| formula | space group | case | functional | remark | result |
|---|---|---|---|---|---|
| one Ti atom on free-standing monolayer 1T-TiS2 with two S vacancies, one in each face and as close as they can be | - | - | r2SCAN+rVV10 | not checked against measurements; the empty opening is metastable | energy barrier for passing through the monolayer from its lowest-energy site 1.04 eV |
| InGaZnO4 (amorphous, bare surface) | - | surface In atom (bonded to 4 O; 1.1 Å below the surface's top heavy atom) | PBEsol ΔSCF on r2SCAN+rVV10 geometries | its lab check passed, but had no case like this; one small patch, and a learned potential made the glass | In 3d5/2 core-level shift with respect to the substrate line -0.06 eV |
| pristine wurtzite ZnO(10-10) | - | reaction Zn* + NbCl5(g) → [1 Nb in Zn's place, with 3 Cl adsorbed]* + ZnCl2(g) at a top Zn atom (originally bonded to 3 O), simulation cell with a 1.34 nm² cross-section parallel to the surface | HSE06-D3(BJ)//r2SCAN+rVV10 | not checked against measurements | reaction energy for the conversion step -4.31 eV |
| (01-12) InF3 | - | reaction In(CO)* + 3 F* → In vacancy + InF3(CO)(g) at a top In atom (originally bonded to 6 F), simulation cell with a 1.17 nm² cross-section parallel to the surface | r2SCAN+rVV10 | not checked against measurements | energy cost of releasing the etch product from the surface into the gas phase 4.84 eV |
| the reaction Rh(CH3CH(CH2)CH3)(PF3)2* → Rh(CH3C(CH2)CH3)(PF3)2* + H* on Al/Rh-terminated RhAl(110) | - | - | optB88-vdW//rev-vdW-DF2 | this method puts whole depositions too far uphill; a bond is so stretched that an adsorbate may be little more than its pieces | energy change of the surface reaction, each species adsorbed on its own -0.32 eV |
| bare (0001)-oriented ruthenium surface | - | N atom (bonded to 2 H and C, and to Ru of the surface) of intact adsorbed aniline, adsorbed at an areal density of 0.99/nm² | RPBE ΔSCF on r2SCAN+rVV10 geometries | its lab check passed, but had no case like this | binding energy Eb of the nitrogen 1s level with respect to the Fermi energy after calibration to one experimental line 400.50 eV |
| 4H-silicon carbide | - | Sb incorporated on the Si sublattice, 4H, hexagonal silicon site, +1 charge state, electron-phonon scattering neglected, isotropic average | r2SCAN + T-matrix and Boltzmann transport | this method missed its lab check on dopants that give free carriers; the defect's scattering is probably a little low | lattice thermal conductivity at 300 K for a defect concentration of 1 × 10¹⁷ cm⁻³ 425 W/(m·K); 300 K lattice thermal conductivity at a defect density of 1E18 cm-3 398 W/(m·K); lattice thermal conductivity κl (300 K, 1e19 defects/cm³) 308 W/(m·K); lattice heat conductivity for 1 × 10²⁰ defects per cubic centimetre at 300 K 166 W/(m·K) |
| gaseous HfMeCl2 | - | name: dichloro(methyl)hafnium | ωB97X-D3(BJ) | - | q_Hirshfeld(Hf) 0.61 e; net Hirshfeld charge on the Me ligand -0.18 e; Hirshfeld charge on each Cl atom -0.22 e; net Hirshfeld spin population at the Hf site 0.93; net Hirshfeld spin population (α − β) on Me 0.03; per-atom Cl Hirshfeld spin population 0.02 |
| lone magnesium adatom on suspended monolayer graphene with a carbon monovacancy | - | - | RPBE on r2SCAN+rVV10 geometries | the same calculation in r2SCAN+rVV10 missed its lab check | adsorption energy at the most stable site, relative to the isolated atom (positive = bound) 1.23 eV; energy at the penetration transition state, referenced to the free atom 1.48 eV; ΔE at the most stable site, relative to an adatom on the defect-free sheet -1.28 eV; energy relative to an adatom on the pristine sheet at the transition state for passing through 1.42 eV |
| a free-standing (001) film of 6 cation layers cut from non-polar orthorhombic (Pbcn) HfO2 | - | indexed on a 4.9 × 5.7 × 5.2 Å cell, bare | r2SCAN+rVV10 | not checked against measurements | surface formation energy (mean of both faces) 2.02 J m-2; energy with respect to the bulk monoclinic (P21/c) phase 708.1 meV per cation; parent bulk phase energy with the monoclinic (P21/c) bulk set to zero 120.4 meV per cation; absolute electrostatic potential energy difference between the vacuum regions on either side of the slab 0.00 eV |
| gaseous GaMe(OEt) | - | name: ethoxo(methyl)gallium | ωB97X-D3(BJ) | - | q_Hirshfeld(Ga) 0.37 e; net Hirshfeld charge on the Me ligand -0.11 e; Hirshfeld charge on the ethoxy ligand -0.26 e; net Hirshfeld spin population at the Ga site 0.70; net Hirshfeld spin population (α − β) on Me 0.19; ethoxy group spin population (Hirshfeld) 0.12 |
| Ge-Si bond breaking by HF(aq) in SiGe modeled as a Ge(GeH3)(SiH3)(OH)-SiH3 cluster | - | direct mechanism with no adduct intermediate, 3 additional explicit waters, etchant concentration 1 mol/L | LC-ωPBE-D3(BJ)/SMD//B3LYP-D4 | this method missed its lab check; ωB97M-V's barriers for Ge and SiGe are far above those from measured etch rates | effective activation Gibbs energy at 25 °C (maximum rise above the lowest preceding minimum, reactants included) 165.2 kJ/mol; log10 of the reaction rate per bond in 1/s from the Eyring equation at 25 °C with 1 M etchant -16.1 |
| freestanding (011)-oriented Hf0.5Zr0.5O2 thin film 12 cation layers thick, cut from the ferroelectric orthorhombic Pca2_1 phase | - | polar axis along c, alternating Hf and Zr planes, 3 H2O adsorbed on each surface and 1 H⁺ transferred from the positive to the negative surface per 37 Å² cell | r2SCAN+rVV10 | not checked against measurements | interlayer separation Δz between cation planes 1 and 2 (plane 1 at the positive polar surface) 1.648 Å; interlayer separation Δz between cation planes 2 and 3 (plane 1 at the positive polar surface) 1.850 Å; interlayer separation Δz between cation planes 3 and 4 (plane 1 at the positive polar surface) 1.758 Å; interlayer separation Δz between cation planes 4 and 5 (plane 1 at the positive polar surface) 1.801 Å; interlayer separation Δz between cation planes 5 and 6 (plane 1 at the positive polar surface) 1.771 Å; interlayer separation Δz between cation planes 6 and 7 (plane 1 at the positive polar surface) 1.797 Å |
| LiRhIn2 | Fm-3m | r2SCAN structure | r2SCAN + SOC + Boltzmann transport with a constant mean free path | the same calculation in r2SCAN missed its lab check | weak-field ordinary Hall coefficient at 295 K 0.793 ×10⁻¹⁰ m³/C |
| splitting of surface-bound OH into adsorbed hydrogen and oxygen atoms on Al-terminated CuAl2(001) in the θ phase | - | - | optB88-vdW//rev-vdW-DF2 | not checked against measurements | energy change of the surface reaction, each species adsorbed on its own -0.86 eV |
| gas-phase reaction Al(CH3CH(CH2)CH3)2F → AlF + CH3CH(CH3)CH2CH2CH(CH3)CH3 | - | - | ωB97M-V//PBE0-D3(BJ) | not checked against measurements | heat of reaction, ΔH, at 298 K 73.4 kJ/mol |